First-principles data

Crystal  Symmetry  System  Method  Remark  Total magnetic moment per atom [Bohr magnetons per atom]
Ni$_2$CoV$_2$Si$_4$  No. 156  -  BLYP  -  0.15
Zn$_7$Ti$_3$Sc$_3$  No. 160  -  GGA-PBEsol  -  0.22
Ni$_2$Co$_2$Pt$_3$FePd$_2$  No. 107  -  GGA-PBEsol  -  0.90
Pt$_3$MnSb$_8$(0001) surface  No. 148  3.7 Å thick film  HSE06  not the ground state  0.24
Fe$_2$GdB$_2$(1 0 1) surface  No. 139  13.4 Å thick film  HSE06  -  2.25
Sc2Mn2Fe3CoC2  Fmmm  -  HSE12  -  1.50
Fe$_2$YbGe$_2$(1 0 0) surface  No. 139  7.7 Å thick film  HSE06  doubtful: the result may owe much to the strain of another method's geometry  0.91
HfCrN  P4/nmm  (100) surface, 6.2 Å film  GGA-PBEsol  -  0.13